First-principles data

compound  symmetry  system  method  remark  result
SrAu2F8  P2/c  -  r²SCAN+rVV10  -  formation energy -2.1 eV/atom
orthorhombic KSr2YTe4  Cmmm  -  r²SCANh  -  formation energy -1.9 eV/atom
tetragonal SiB39P40  P-4  -  r²SCAN+rVV10  -  bulk modulus 170 GPa
hexagonal Cs3Gd2I9  P63/mmc  -  r²SCAN+rVV10  the magnetic order is undecided  magnetic moment 0.0 μB/atom
monoclinic Li2MgHfZrN4  P21/m  -  r2SCAN  -  theoretical band gap 1.8 eV
rhombohedral CsBa6HfRu4O18  R3m  -  HSE06  -  theoretical band gap 1.6 eV
trigonal BaLuHO2  P3221  -  a fit to the RPA's screening (on r²SCAN's bands)  -  inverse range of the screening 1.36 Å⁻¹
Al2WO6  P42/mnm  -  r2SCAN  -  bulk modulus 241 GPa
trigonal Sr3MnGe2O9  P-3m1  -  r2SCAN  -  largest atomic moment 2.45 μB; magnetisation 0.00 T; lead of parallel spins over the best other order -8 meV per magnetic atom
hexagonal LiTaO2  P63/mmc  (0001) face  r2SCAN  -  surface energy 1.1 J/m2
Cu2Be3O5  I-4m2  (103) surface  r²SCAN+U  may be polar  surface energy 1.4 J/m2
monoclinic Ga2GeO5  C2/c  (1 0 -1) face  r2SCAN  -  surface energy 1.2 J/m2